First-principles data

According to r2SCAN, thallium fluoroberyllate (Pnma) has a Tl phonon band center of 45 cm-1, a Be phonon band center of 702 cm-1 and a F phonon band center of 243 cm-1.

According to r2SCAN, LaPt$_2$B (P6$_2$22) has a La phonon band center of 113 cm-1, a Pt phonon band center of 91 cm-1 and a B phonon band center of 499 cm-1.

According to r2SCAN+rVV10, BaSrAg$_2$As$_2$ (P$\bar{3}$m1) has a Ba phonon band center of 86 cm-1, a Sr phonon band center of 108 cm-1, an Ag phonon band center of 96 cm-1 and an As phonon band center of 135 cm-1.

At the r2SCAN+U level, LiCeO2 (P21/c) shows a Li phonon band center of 408 cm-1, a Ce phonon band center of 139 cm-1 and an O phonon band center of 338 cm-1.